Calculated properties

r²SCAN+rVV10 run on AgRb5I4 in No. 139 finished: density = 3.59 g/cc, signed distance to the hull of all other phases (positive above) = 61 meV atom⁻¹, cohesive energy = 2.62 eV/atom
r²SCAN+rVV10 run on BiSnGa in No. 62 finished: density = 8.13 g/cc, signed distance to the hull of all other phases (positive above) = 158 meV atom⁻¹, cohesive energy = 2.86 eV/atom, D(E_F) = 0.48 per eV per atom
DFT-r2SCAN run on BaRb2O2 in No. 60 finished: density = 4.41 g/cc, signed distance to the hull of all other phases (positive above) = 34 meV atom⁻¹, cohesive energy = 3.55 eV/atom
r²SCAN+U run on Ti2Si2O7 in No. 12 finished: density = 3.60 g/cc, signed distance to the hull of all other phases (positive above) = 3 meV atom⁻¹
r²SCAN+rVV10 run on chalcopyrite CdSiP2 finished: density = 4.00 g/cc, signed distance to the hull of all other phases (positive above) = -121 meV atom⁻¹, cohesive energy = 3.60 eV/atom [measured: density 4 g/cm³ (chalcopyrite)]
rev-vdW-DF2 run on InSbS in No. 62 finished: density = 5.23 g/cc, signed distance to the hull of all other phases (positive above) = 47 meV atom⁻¹
DFT-r2SCAN run on In2CaO4 in No. 227 finished: density = 5.55 g/cc, signed distance to the hull of all other phases (positive above) = 16 meV atom⁻¹, cohesive energy = 4.85 eV/atom
DFT-r2SCAN run on CaCu4Al8 in I4/mmm finished: density = 4.32 g/cc, signed distance to the hull of all other phases (positive above) = -2 meV atom⁻¹, cohesive energy = 3.86 eV/atom, D(E_F) = 0.20 per eV per atom
DFT-r2SCAN run on Hf2Ge in No. 140 finished: density = 12.39 g/cc, signed distance to the hull of all other phases (positive above) = -55 meV atom⁻¹, cohesive energy = 6.25 eV/atom, D(E_F) = 0.37 per eV per atom
DFT-r2SCAN run on Sc5Se4 in I4/m finished: density = 4.30 g/cc, signed distance to the hull of all other phases (positive above) = 121 meV atom⁻¹, cohesive energy = 4.87 eV/atom, D(E_F) = 0.67 per eV per atom
rev-vdW-DF2 run on Ga2TeS2 in No. 109 finished: density = 4.27 g/cc, signed distance to the hull of all other phases (positive above) = -13 meV atom⁻¹
DFT-r2SCAN run on Tl2SiSe3 in No. 2 finished: density = 6.21 g/cc, signed distance to the hull of all other phases (positive above) = -8 meV atom⁻¹, cohesive energy = 3.31 eV/atom [measured: density 6.49 g/cm³ (triclinic, X-ray density)]
DFT-r2SCAN run on Ba2CaBi2 in Pnma finished: density = 5.64 g/cc, signed distance to the hull of all other phases (positive above) = 94 meV atom⁻¹, cohesive energy = 3.21 eV/atom
DFT-r2SCAN run on CuLuAsO in No. 129 finished: density = 8.69 g/cc, signed distance to the hull of all other phases (positive above) = 49 meV atom⁻¹, cohesive energy = 5.33 eV/atom, D(E_F) = 0.35 per eV per atom
DFT-r2SCAN run on Cu2MgSiTe3S in Cm finished: density = 4.90 g/cc, signed distance to the hull of all other phases (positive above) = 81 meV atom⁻¹, cohesive energy = 3.43 eV/atom
r²SCAN+rVV10 run on Ni5ZnAl2 in Pbam finished: density = 7.67 g/cc, signed distance to the hull of all other phases (positive above) = -4 meV atom⁻¹, cohesive energy = 4.67 eV/atom, D(E_F) = 0.26 per eV per atom